Q: What does r²SCAN give for Fe replacing B (FeB) in cubic boron arsenide [F-43m] (1 of 27 replaced)?
A: The substitution energy E<sub>sub</sub> is 2.6 eV.

Task: estimate the PET-OMAD-S+D3(BJ) (machine-learned potential) result for H3CdSI3 [P1].
Answer: Hill shear modulus 5.55 GPa, Young's modulus (Voigt–Reuss–Hill average) 14.50 GPa and ν<sub>VRH</sub> 0.306

Q: What does GGA-PBEsol give for Cu replacing Ni (CuNi) in NiFeAs [P-62m] (1 of 9 replaced) (remark: not the ground state)?
A: The unit-cell edge length a is 5.970 Å, the unit-cell edge length c is 3.484 Å, the average bond length at the dopant site (4 nearest neighbors) is 2.342 Å and the atomic volume change ΔΩ/Ω<sub>0</sub> is 0.503 %.

Task: estimate the rev-vdW-DF2 result for the (110) surface of TiWN [I41md] (8.9 Å film).
Answer: density of states within about 0.2 eV of the Fermi energy 0.773 states/eV per atom

Task: estimate the r²SCAN result for vanadium replacing Co in B2 cobalt monosilicide (1 of 16 replaced).
Answer: density of states within about 0.4 eV of the Fermi energy 0.264 states/eV per atom, spin polarisation in the vicinity of the Fermi level 0.46 %, total magnetization of the cell 11.81 μ_B and largest on-site spin moment 0.955 μ_B

Q: What does LDA+U give for a nanosheet of Ge<sub>2</sub>AlTaO<sub>6</sub>?
A: The IP is 6.0 eV.

Q: What does HSE06 give for HfZrNi2Ge2 [Pmn21]?
A: The density of states within about 0.4 eV of the Fermi energy is 0.196 states/eV per atom.

Q: What does r²SCAN give for TaMoCo4Pt2 [Amm2]?
A: The density of states within about 0.4 eV of the Fermi energy is 0.554 states/eV per atom, the spin polarisation in the vicinity of the Fermi level is 8.61 % and the largest on-site spin moment is 1.231 μ_B.